An O atom (bonded to 1 In, 1 Ga and 1 Zn; 3.06 Å from the defect) at interstitial H (charge -1; as a hydroxyl; nearest metals Ga at 2.4 Å, Zn at 2.6 Å, In at 2.6 Å, Ga at 3.0 Å and Ga at 3.1 Å) in low-density amorphous structure of InGaZnO4 at 4.75 grams per cubic centimetre was studied in LAK on r²SCAN geometries (remark: such values missed their lab check; a learned potential made the glass; metals trap two of the electrons, and in HSE06 such forms are almost never as stable as charge +1; includes a lasting rearrangement of the glass), where its ¹⁷O C_Q equals 3.65 MHz.